Simulation summary

Crystal & Symmetry & System & Method & Remark & Result & experimental value \\
\hline
Ag2InGaTe2Se2 & Pc & - & Boltzmann equation in r2SCAN & - & fraction of the phonon thermal conductivity carried by interband tunneling at 300 K (r2SCAN BTE) 10.57 %; κ_ph anisotropy ratio (max/min, 300 K, r2SCAN-BTE) 1.14; r2SCAN BTE phonon thermal conductivity κ_ph in the direction of poorest heat conduction at 300 K 0.92 W/m·K; r2SCAN Boltzmann-equation mean phonon linewidth relative to frequency at 300 K 4.90 %; orientation-averaged phonon thermal conductivity at 300 K from r²SCAN Boltzmann transport calculations 0.98 W/m·K & - \\
F5RbXe & Pnma & - & r2SCAN+rVV10 & - & net magnetization 0.00 μ_B/atom & - \\
Co3P & P4/nmm & - & DFT (r2SCAN) & - & E_form -0.31 eV/atom & - \\
Fe3Pd & Fm-3m & - & DFT (r2SCAN) & - & bulk elastic modulus 179 GPa & - \\
Li2MgNb3O8Ta & R-3m & - & hybrid DFT (HSE06) & - & net magnetization 0.00 μ_B/atom & - \\
BeCuSi & F-43m & - & DFT (r2SCAN) & - & mass per unit volume 4.29 g/cm3; E_hull (compound itself excluded from the hull) 255 meV atom⁻¹; cohesive energy E_c 3.96 eV/atom; electronic DOS g(E_F) 0.28 per eV per atom & - \\
H4NO3W & P-4m2 & - & DFT (r2SCAN) & - & polarization contrast in reflectance at 633 nm 2 points; average interband ε_2 from 800 to 2500 nm 0.5; ⟨σ_abs⟩/V over the 700–1350 nm band for a small sphere in H₂O 15.0 μm² per μm³; ⟨σ_abs⟩/V over the 400–700 nm band for a small sphere in H₂O 38.4 μm² per μm³ & - \\
Ga2Li & R-3m & - & DFT (r2SCAN) & - & net magnetization 0.00 μ_B/atom & - \\
NaO6Pt3 & Cmmm & - & DFT-PBEsol & - & mass per unit volume 10.19 g/cm3; E_hull (compound itself excluded from the hull) -29 meV atom⁻¹; electronic DOS g(E_F) 0.33 per eV per atom & - \\
ZnPt2O5 & Pmn21 & temperature: 300 & DFT (r2SCAN) & - & r2SCAN-BTE phonon thermal conductivity at 300 K, maximised over all directions 53.13 W/m·K; isotope-pure κ_ph at T = 300 K, averaged over directions (BTE, r2SCAN) 28.51 W/m·K; fractional four-phonon contribution to the inverse lifetime of heat-carrying phonons at 300 K from Boltzmann transport theory at the r2SCAN level 7.7 %; thermal-conductivity-weighted median phonon mean free path at 300 K from r2SCAN BTE calculations 102.4 nm; r2SCAN phonon thermal conductivity in the a direction at 300 K from Boltzmann transport theory 53.13 W/m·K; phonon thermal conductivity along b at 300 K from r²SCAN Boltzmann transport calculations 11.71 W/m·K & - \\
Ag3Ge5P6 & I-43m & temperature: 900, bands: hse06, carriers: electrons, doping: 19 & strained cells' stresses (r2SCAN+rVV10) & - & P-wave modulus M as provided to AMSET 133 GPa & - \\
Co5FeGa4 & P4/mmm & - & DFT (r2SCAN) & - & E_form -0.20 eV/atom & - \\
HfO8TiZr2 & P21 & (001) facet & r2SCAN+rVV10 & - & surface energy 1.62 J m⁻² & - \\
C49 Si2Ti & - & (150) facet & DFT (r2SCAN) & - & work function Φ 4.46 eV & Si2Ti (Fddd): work function 3.95 eV \\
Be5Mg6O24Si6Zn & P1 & - & PBEsol, quasi-harmonic to first order & - & average linear thermal expansion coefficient at 300 K (PBEsol) 2.1 ppm/K; mean linear CTE (300–1000 K, PBEsol) 4.1 ppm/K; average Grüneisen parameter at 300 K (PBEsol) 0.33; PBEsol temperature derivative of pressure at constant volume at 300 K 0.81 MPa/K & - \\
BeMn(BO3)2 & R-3 & - & r2SCAN+U & the magnetic order is undecided & net magnetization 0.30 μ_B/atom & - \\
CuBS2 & Pna21 & (100) surface & DFT (r2SCAN) & - & surface energy 0.35 J m⁻² & - \\
Ge4Re3Te3 & Im-3m & - & a learned potential, on a structure that the potential relaxed and DFT didn't & - & volume after relaxation with a machine-learning interatomic potential instead of DFT 18.82 Å³/atom; energy of formation ΔE_f from a machine-learned interatomic potential at the geometry optimized with that potential rather than DFT 0.085 eV/atom; energy relative to competing phases from a machine-learning potential, on a geometry optimized with the potential but not with DFT 168 meV atom⁻¹ & - \\
LuZnHfN3 & R3m & temperature: 300 & Boltzmann equation in PET-MAD, on a structure that the potential relaxed and DFT didn't & - & mean phonon thermal conductivity κ_ph at 300 K from the Peierls-Boltzmann equation with a learned interatomic potential 11.28 W/m·K; lattice contribution to the thermal conductivity at 300 K, maximum over all directions (Boltzmann transport, machine-learnt potential) 11.99 W/m·K; MLIP-BTE phonon thermal conductivity at 300 K, minimised over all directions 9.87 W/m·K; lattice thermal conductivity anisotropy ratio κ_max/κ_min at 300 K (BTE, machine-learned potential) 1.22; mean phonon thermal conductivity κ_ph at 300 K for isotopically pure material (Boltzmann transport, machine-learned force field) 11.45 W/m·K; mode-averaged relative phonon linewidth ⟨Γ/ω⟩ (MLFF + BTE, 300 K) 1.80 % & - \\
ReTa2W & Fm-3m & - & DFT (r2SCAN) & - & charge-current spin polarization P_j (majority spin positive) 0.00 %; ħω_p (minimum over directions) 6.92 eV; largest principal plasma frequency 6.92 eV; ρλ product 9.2 10⁻¹⁶ Ω m²; resistivity–mean free path product along the most favorable axis 9.2 10⁻¹⁶ Ω m²; (ρλ)_max (worst axis) 9.2 10⁻¹⁶ Ω m² & - \\
As3Cu2PSi2 & Pmn21 & start: r²SCAN & G0W0@r2SCAN & - & inelastic lifetime τ of 2 eV electrons in the G0W0 approximation 18.0 fs; electron IMFP at 2 eV (G0W0) 7.5 nm; G0W0 quasiparticle lifetime of holes 2 eV below the Fermi level 3.0 fs; electron IMFP at 5 eV (G0W0) 1.5 nm & - \\
CHf3N & C2/m & (111) facet & DFT (r2SCAN) & - & surface energy 2.64 J m⁻² & - \\
Be3GeN5P & P1 & - & DFT (r2SCAN) & - & E_form -0.98 eV/atom & - \\
In3SiO6 & Cmc21 & - & DFT (r2SCAN) & - & mean atomic volume 12.5 Å³/atom & - \\